Calculated properties

B3LYP-D4/C-PCM with no outer waters predicts that [Cu(SO4)(OH)(H2O)3]⁻(aq) (square pyramidal, doublet, ligand bound by 1 sulfuryl O; ligand, in any protonation state: sulfate) has a maximum harmonic vibrational wavenumber of 3822 cm-1.

transition-state theory on RPBE gives F_1 on Co(0001) (remark: the same calculation in r2SCAN+rVV10 missed its lab check on barriers; only a scale, as the barrier is under 3 kT) a Γ_hop per path in the easiest direction at 400 °C of 2.7e+11 s⁻¹.

rev-vdW-DF2 predicts that the reaction MoOBr4* → MoBr4* + O* on Si-terminated Mo3Si(110) (remark: this method missed its lab check) has an energy barrier for the surface reaction from the adsorbed initial state of 0.49 eV and a transition-state energy relative to the gas-phase reactant of -3.31 eV.

PBE0-D3(BJ) on r2SCAN+rVV10 geometries predicts that one Ne atom in HfO2 glass (at one cell's bottleneck, centred 1.56 Å from the nearest atom of the undisturbed glass, closest contact Ne to O 2.21 Å) (remark: not checked against measurements; a learned potential made the glass; bonds of the glass change; the gas only turns or shifts at the saddle) has an activation energy for permeation, from the gas phase to the top of the easiest path through the glass of 2.69 eV.

rev-vdW-DF2//r2SCAN+rVV10 predicts that the reaction O-H* + Hf(NMe2)4 → O-Hf(NMe2)3* + HNMe2 (Hf(NMe2)4 = tetrakis(dimethylamido)hafnium) at a full inhibitor layer of bis(dimethylamino)dimethylsilane (bound by SiMe2(NMe2)2 + H* → SiC4H12N* + C2H7N; 2.3 per nm²), less one molecule per cell, on hydroxylated (-111) surface of monoclinic ZrO2, with 4.5 bridging OH groups per nm² (1.33 nm² cell) (remark: not checked against measurements) has a TS energy relative to separated reactants of -0.99 eV, an activation barrier from the adsorbed state of 0.47 eV, a shift of the transition-state energy by the inhibitor, inhibited less uninhibited surface, each at its best site of 0.89 eV, an energy change of reaction from isolated reactants to adsorbed products of -1.48 eV and an overall reaction energy, separated reactants to separated products of -2.06 eV.

ωB97X-D3(BJ) gives gaseous ReF⁺ (sextet, cation of: rhenium monofluoride) a Hirshfeld charge on Re of 1.11 e, a Hirshfeld charge on F of -0.11 e, a Hirshfeld atomic spin population of rhenium of 4.79 and a Hirshfeld atomic spin population of fluorine of 0.21.

DFT-LDA gives rutile TiO2 with 2 Al for Ti and 1 O vacancy in 16 formula units (lowest arrangement found, (100) film at -1% biaxial strain, space group Cm, the ideal rutile cell's axes, single domain at 0 K and fixed strain) (remark: the same calculation in r2SCAN+rVV10 missed its lab check; the rutile cell can't hold a distortion that may lower it; undoped rutile TiO2 comes out much too soft) a large-signal out-of-plane permittivity over ±1 MV/cm of 72.4, an out-of-plane ΔP at 1 MV/cm (stiffer polarity) of 6.26 μC/cm2 and an energy density ∫E dP on charging to 1 MV/cm in the stiffer of the two out-of-plane directions of 3.07 J/cm³.

r2SCAN+rVV10 predicts that the reaction [C8H11O2Si]* + Mo(CO)6 → [C8H11O2Si]Mo(CO)5* + CO at a full inhibitor layer of trimethoxy(phenyl)silane (bound by SiPh(OMe)3 + H* → SiC8H11O2* + CH4O; 2.1 per nm²) on a-SiO2 slab with 4.1 surface OH per nm² (1.45 nm² cell) (remark: one patch of a glass that a learned potential made; the slab has a lower form) has a TS bond length of the reacting Mo–O pair of 2.92 angstrom and a TS bond length of the reacting Mo–C pair of 2.85 angstrom.

r2SCAN meta-GGA predicts that Co1 Si2 in Fm-3m (fluorite-type structure, in compression along [111], other stresses relaxed) has a strain energy at 0.8% compressive strain of 0.7 meV/atom, a strain energy at 2% compressive strain of 4.4 meV/atom, a strain energy at 4% compressive strain of 18.3 meV/atom and a strain energy at 6% compressive strain of 42.9 meV/atom.

HSE06 hybrid DFT predicts that the Mg_Si-O_i associate in beta-Si3N4 in P6_3/m (in its lowest form at each charge) (remark: not checked against measurements) has an E_f(strained) − E_f(unstrained) for q = -2 at E_F = E_VBM, hydrostatic ΔV/V_0 = -1.5% of 268 meV, an E_f(strained) − E_f(unstrained) for q = -2 at E_F = E_VBM, hydrostatic ΔV/V_0 = +1.5% of -272 meV, a formation enthalpy change of the defect in charge state -2 with -2% equibiaxial strain in the (001) plane, Fermi energy at the valence-band edge of 302 meV, a formation enthalpy change of the defect in charge state -2 with +2% equibiaxial strain in the (001) plane, Fermi energy at the valence-band edge of -366 meV, a formation enthalpy change of the defect in charge state -2 with uniaxial loading along [100] to -1% strain, preferred orientation, Fermi energy at the valence-band edge of -38 meV and a formation enthalpy change of the defect in charge state -2 with uniaxial loading along [100] to +1% strain, preferred orientation, Fermi energy at the valence-band edge of -139 meV.

HSE06 hybrid DFT gives Se-site Ni in free-standing 2H-WSe2 single layer (remark: such sites, shapes and spins missed their lab check) a net spin magnetic moment (q = -1) of 1 μ_B, a d(Ni–W) to the nearest neighbour at q = -1 of 2.48 angstrom and a Bader partial charge on the Ni atom, cell charge -1 of -0.05 e.

r2SCAN+rVV10 predicts that monoclinic (P21/c) HfO2 with Al on 6.25% and Sc on 6.25% of cation sites and compensating vacancies on 3.12% of O sites (stress-free, one quasi-random Hf28Al2Sc2O62 cell) has a mean BEC of Al of 3.23 e, a mean BEC of Hf of 5.06 e, a mean BEC of Sc of 3.92 e and a mean BEC of O of -2.52 e.

transition-state theory on RPBE//r2SCAN+rVV10 gives the reaction AsH3(g) → AsH2* + H* (dissociative adsorption) at the two atoms of one dimer (bare Si and bare Si) on 2×1-reconstructed clean Si(001) surface at −1.5% biaxial in-plane strain (2.29 nm² cell) (remark: r2SCAN+rVV10 missed its lab check on barriers) a log10(k/s⁻¹) from the adsorbed state at 800 °C of 10.4 and a log10(k/s⁻¹) from the adsorbed state at 1000 °C of 10.8.

r2SCAN meta-GGA predicts that an O atom (neighbours Ga at 1.87 Å (which has 4 O), Ga at 1.87 Å (4 O), Ga at 1.88 Å (3 O); 2.98 Å from the defect) at an O vacancy (charge +1; the missing O was bonded to 3 Ga; nearest metals Ga at 1.9 Å, Ga at 2.2 Å, Ga at 2.3 Å, Ga at 3.3 Å and Ga at 3.4 Å) in Ga2O3 in the amorphous phase (remark: a learned potential made the glass; this form is never the stable one in HSE06) has a local s spin magnetization inside the PAW sphere of 0.008 electrons and an α minus β p-electron population in the atom's PAW sphere of 0.056 electrons.

CCSD(T)//PBE0-D3(BJ) predicts that the gas-phase reaction AsH2(iBu) → AsH3 + Me2C=CH2 (remark: not checked against measurements) has a one-step activation enthalpy at 298 K of 253.5 kJ/mol.

r2SCAN meta-GGA predicts that an O atom (bonded to 3 In and 1 Ga at 2.14 to 2.28 Å) in amorphous In-Ga-Zn-O (In:Ga:Zn = 2:1:2) (defect-free, quenched sample 4) (remark: such values missed their lab check; a learned potential made the glass) has a ¹⁷O C_Q of 3.03 MHz and a quadrupolar asymmetry of 0.32.